Simulation summary

With DFT (r2SCAN), we obtain for an O atom (bonded to 2 In and 2 Zn; 2.70 Å from the defect) at an O vacancy holding two H (charge 0; as two H on metals; the missing O was bonded to 4 In; nearest metals In at 2.2 Å, In at 2.3 Å, In at 2.4 Å, In at 2.8 Å and Zn at 3.0 Å) in a-InGaZnO (In:Ga:Zn = 2:1:3) (remark: not checked against measurements; a learned potential made the glass; with the core hole its sign may differ) an initial-state chemical shift of the O 1s binding energy from its mean in the defect-free film of 0.11 eV and an initial-state contribution to the O 1s binding energy shift, referenced to the same atom with no defect present of 0.24 eV.